DFT results

compound & case & method & remark & result \\
\hline
beta-Si$_3$N$_4$ & interstitial carbon, charge -1, spin 1/2, about Cs symmetry & DD-PBE0 on HSE06 geometries & - & spin population summed over all C atoms 0.03 electrons; spin population summed over all N atoms 0.91 electrons; spin population summed over all Si atoms 0.06 electrons \\
reaction AlOF(g) + e⁻ → AlF⁺(g) + O⁻(g) + e⁻ & - & CCSD(T)//ωB97X-D3(BJ) & not checked against measurements & thermochemical reaction threshold ΔE(0 K) 12.42 eV \\